DFT results

r²SCAN+rVV10 run on K2NaAlP2 (space group No. 72) finished: bulk elastic modulus = 30 GPa
DFT-r2SCAN run on Ta3Co5B2 (space group P4/mbm) (remark: metallic, and in good metals electrons carry most of the heat) finished: bulk/shear modulus ratio = 1.86, vl = 6.00 km s⁻¹, transverse sound velocity = 3.36 km s⁻¹, mean sound velocity vm = 3.74 km s⁻¹, Debye temperature = 493 K, theoretical minimum κL = 1.4 W/m-K
DFT-r2SCAN run on CsCl-type TaW finished: elastic stiffness C11 = 371 GPa, elastic stiffness C12 = 201 GPa, elastic stiffness C44 = 64.4 GPa
DFT-r2SCAN run on CaRuSn4 (space group No. 140) finished: worst-axis ρ0λ = 64.1 ×10⁻¹⁶ Ω m²
r²SCAN+rVV10 run on C15H15F2NO3 (space group No. 2) finished: electron effective mass at 9° from [1−10] = 3.1 mₑ, electron effective mass at 14° from [110] = 30 mₑ
r²SCAN+rVV10 run on Tl2Hg3Br8 (space group No. 12) finished: calculated minimum vertical gap between the valence and conduction bands = 2.67 eV, calculated band gap including spin-orbit coupling = 2.55 eV
DFT-r2SCAN run on VWMn2 (space group No. 123) finished: 3d-projected local density of states at the Fermi level per eV per vanadium atom = 0.44, 5d-projected local density of states at the Fermi level per eV per tungsten atom = 1.00, 3d-projected local density of states at the Fermi level per eV per manganese atom = 0.61
r²SCAN+rVV10 run on Na2HoTmSe4 (space group No. 10) finished: electron effective mass me* along the b direction = 0.44 mₑ, electron effective mass in a direction tilted 3 degrees from the a axis = 0.45 mₑ, effective electron mass at 3° to the ab-plane normal = 0.69 mₑ